Computed values

CaYbBr4 in C2/m
functional: r²SCAN + spin-orbit coupling
valence-band spin splitting: 0.00 meV
linear spin-splitting coefficient for holes: 0.00 eV Å
conduction-band spin splitting Δc: 0.00 meV
spin-splitting parameter α of the conduction band: 0.00 eV Å

K2ThO3 in C2/m
functional: r²SCAN + spin-orbit coupling
valence-band spin splitting: 0.00 meV
linear spin-splitting coefficient for holes: 0.00 eV Å
conduction-band spin splitting Δc: 0.00 meV
spin-splitting parameter α of the conduction band: 0.00 eV Å

PbSnIBr3 in Cmcm
functional: r²SCAN + spin-orbit coupling
valence-band spin splitting: 0.00 meV
linear spin-splitting coefficient for holes: 0.00 eV Å
conduction-band spin splitting Δc: 0.00 meV
spin-splitting parameter α of the conduction band: 0.00 eV Å

CsCu2ICl2 in P2_1/m
functional: r²SCAN + spin-orbit coupling
valence-band spin splitting: 0.00 meV
linear spin-splitting coefficient for holes: 0.00 eV Å
conduction-band spin splitting Δc: 0.00 meV
spin-splitting parameter α of the conduction band: 0.00 eV Å

C20H15N3O2 in P-1
functional: r²SCAN + spin-orbit coupling
valence-band spin splitting: 0.00 meV
linear spin-splitting coefficient for holes: 0.00 eV Å
conduction-band spin splitting Δc: 0.00 meV
spin-splitting parameter α of the conduction band: 0.00 eV Å

C6H4Cl3N in P2_1
functional: r²SCAN + spin-orbit coupling
valence-band spin splitting: 0.00 meV
conduction-band spin splitting Δc: 0.00 meV

Sr4AsI5 in C2/m
functional: r²SCAN + spin-orbit coupling
valence-band spin splitting: 0.00 meV
linear spin-splitting coefficient for holes: 0.00 eV Å
conduction-band spin splitting Δc: 0.00 meV
spin-splitting parameter α of the conduction band: 0.00 eV Å

Rb4US5 in I4/m
functional: r²SCAN + spin-orbit coupling
valence-band spin splitting: 0.00 meV
linear spin-splitting coefficient for holes: 0.00 eV Å
conduction-band spin splitting Δc: 0.00 meV
spin-splitting parameter α of the conduction band: 0.00 eV Å

SrP4 in P21/c
functional: r²SCAN + spin-orbit coupling
valence-band spin splitting: 0.00 meV
linear spin-splitting coefficient for holes: 0.00 eV Å
conduction-band spin splitting Δc: 0.00 meV
spin-splitting parameter α of the conduction band: 0.00 eV Å

PbZr3O7 in P2_1/m
functional: r²SCAN + spin-orbit coupling
valence-band spin splitting: 0.00 meV
linear spin-splitting coefficient for holes: 0.00 eV Å
conduction-band spin splitting Δc: 0.00 meV
spin-splitting parameter α of the conduction band: 0.00 eV Å

ordered Rb2Se0.5S0.5 in P4/mmm
functional: r²SCAN + spin-orbit coupling
valence-band spin splitting: 0.00 meV
linear spin-splitting coefficient for holes: 0.00 eV Å
conduction-band spin splitting Δc: 0.00 meV
spin-splitting parameter α of the conduction band: 0.00 eV Å

Sr2ScAlO5 in Cmc2_1
functional: r²SCAN + spin-orbit coupling
valence-band spin splitting: 5 meV
conduction-band spin splitting Δc: 0.00 meV

AuAsS in Pca2_1
functional: r²SCAN + spin-orbit coupling
valence-band spin splitting: 15 meV
conduction-band spin splitting Δc: 49 meV

Cd3UO6 in R-3
functional: r²SCAN + spin-orbit coupling
valence-band spin splitting: 0.00 meV
linear spin-splitting coefficient for holes: 0.00 eV Å
conduction-band spin splitting Δc: 0.00 meV
spin-splitting parameter α of the conduction band: 0.00 eV Å

RbK2Mg2Cl7 in I4/mmm
functional: r²SCAN + spin-orbit coupling
valence-band spin splitting: 0.00 meV
linear spin-splitting coefficient for holes: 0.00 eV Å
conduction-band spin splitting Δc: 0.00 meV
spin-splitting parameter α of the conduction band: 0.00 eV Å

SnF4 in Ccce
functional: r²SCAN + spin-orbit coupling
valence-band spin splitting: 0.00 meV
linear spin-splitting coefficient for holes: 0.00 eV Å
conduction-band spin splitting Δc: 0.00 meV
spin-splitting parameter α of the conduction band: 0.00 eV Å